Simulation summary

Q: What does PBEsol on HSE06 geometries give for interstitial H next to interstitial H in BN in F-43m (charge +1, spin 1/2, about C3v symmetry, nucleus: N with 4 B at 1.51 to 1.57 Å, 3.07 Å from the atom with the most spin, mean of 3 alike) (remark: this charge is never the stable one; the sign means little, as η is near 1)?
A: The ¹⁴N nuclear quadrupole coupling constant is 0.10 MHz.

Q: What does PBEsol on HSE06 geometries give for the (H_i + Zn_Al) complex in w-AlN (charge -1, spin 1/2, about Cs symmetry, nucleus: N with 3 Al at 1.84 to 1.88 Å, 1 Zn at 2.04 Å and 1 H at 2.07 Å, 2.07 Å from the atom with the most spin, mean of 2 alike) (remark: this charge is never the stable one; the sign means little, as η is near 1)?
A: The ¹⁴N nuclear quadrupole coupling constant is 0.52 MHz.